## clean Mo(110) surface, C atom (in C2H5N; bonded to 2 H and N, and to 3 Mo of the surface) of the adsorbed product of the step NMe2* → MeN=CH2* + H* (earlier: NMe2 is adsorbed alone), coverage 0.89 per nm²
PBEsol ΔSCF on r2SCAN+rVV10 geometries results
remark: its lab check passed, but had no case like this; the product may have lower forms
core-level C 1s binding energy (from the Fermi level, calibrated to one measured line): 285.05 eV

## amorphous SiO2 with 4.1 Si-CH3 per nm², C atom (in a molecule with no bond to the surface; bonded to 3 H and N; one of 4 alike) of intact adsorbed Hf(NEtMe)4, coverage 0.69 per nm²
r2SCAN ΔSCF on r2SCAN+rVV10 geometries results
remark: its lab check passed, but had no case like this; one small patch, and a learned potential made the glass
core-level C 1s binding energy (from the vacuum level of the adsorbate-free surface, calibrated to one measured line): 290.09 eV

## Ir(111)-(2×2)-O (θ = 1/4, fcc sites), C atom (bonded to 3 C and Pt) of intact adsorbed Pt(MeCp)Me3, coverage 0.98 per nm²
RPBE ΔSCF on r2SCAN+rVV10 geometries results
remark: its lab check passed, but had no case like this
core-level C 1s binding energy (from the Fermi level, calibrated to one measured line): 284.74 eV

## bare Ru(0001), C atom (in C2H5; bonded to 2 H and C, and to 3 Ru of the surface; one of 2 alike) of the adsorbed product of the step ZnEt* → Zn* + Et* (earlier: ZnEt2 dissociates at its bond to Et), coverage 0.99 per nm²
r2SCAN ΔSCF on r2SCAN+rVV10 geometries results
remark: its lab check passed, but had no case like this; the product may have lower forms
core-level C 1s binding energy (from the Fermi level, calibrated to one measured line): 284.43 eV

## hydroxylated monoclinic HfO₂(1̄11) surface (2.3 terminal OH/nm², 2.3 bridging OH/nm²), C atom (in C5MoO5; bonded to O and Mo; C-O 1.15 Å, C-Mo 1.97 Å) of the adsorbed product of the step Mo(CO)6 → Mo(CO)5* + CO, coverage 0.76 per nm²
HSE06 ΔSCF on r2SCAN+rVV10 geometries results
remark: its lab check passed, but had no case like this; the product may have lower forms
core-level C 1s binding energy (from the vacuum level of the adsorbate-free surface, calibrated to one measured line): 291.87 eV

## surface-hydroxylated (0001) α-Al₂O₃ (areal density of bridging OH = 15.3 nm⁻²), C atom (in C4H12NSi; bonded to 2 H, N and C; one of 2 alike) of the adsorbed product of the step O-H* + SiH2(NEt2)2 → O-SiH2(NEt2)* + HNEt2, coverage 0.73 per nm²
HSE06 ΔSCF on r2SCAN+rVV10 geometries results
remark: its lab check passed, but had no case like this; the product may have lower forms
core-level C 1s binding energy (from the vacuum level of the adsorbate-free surface, calibrated to one measured line): 290.17 eV

## fully oxygen-covered TiN(111), with the O adatoms extending the N sublattice and a third of them carrying H, C atom (in C6H19N2Si, which has no bond to the surface; bonded to 3 H and Si; C-Si 1.84 Å) of reacted SiMe2(NMe2)2 (turned into C6H19N2Si (with H from the slab, with no bond to the surface)), coverage 1.08 per nm²
PBEsol ΔSCF on r2SCAN+rVV10 geometries results
remark: its lab check passed, but had no case like this; an idealized termination; other products may be lower; the hole is probably overscreened in this small cell; a charge-transfer final state, so the main line may lie higher
core-level C 1s binding energy (from the Fermi level, calibrated to one measured line): 285.81 eV

## clean Pt(111) surface, C atom (in C8H10O2Ru; bonded to 3 H and C; one of 2 alike) of the adsorbed product of the step Ru(dmbd)(CO)3 → Ru(dmbd)(CO)2* + CO* (dmbd = 2,3-dimethylbutadiene), coverage 0.94 per nm²
RPBE ΔSCF on r2SCAN+rVV10 geometries results
remark: its lab check passed, but had no case like this; the program warned about the relaxation's electronic state; the product may have lower forms
core-level C 1s binding energy (from the Fermi level, calibrated to one measured line): 284.14 eV